First-principles data

MACE-MPA-0 (machine-learned potential) run on Co4Ni5 intermetallic (I4/mmm, #139) finished: arithmetic mean of the Voigt and Reuss shear moduli = 113.5 GPa, E_VRH = 290.4 GPa, elastic stiffness c11 = 398.4 GPa, elastic stiffness c12 = 99.80 GPa, elastic stiffness c13 = 166.0 GPa, elastic stiffness c33 = 312.1 GPa
HSE06 hybrid DFT run on NaGeNO (Pmmn) finished: calculated lowest direct band-gap energy E_dir = 2.771 eV, arithmetic mean of the Voigt and Reuss shear moduli = 97.20 GPa, E_VRH = 233.8 GPa, isotropic Poisson ratio (VRH) = 0.203, speed of sound (longitudinal, polycrystalline) = 7.129 km/s, isotropic aggregate VS = 4.353 km/s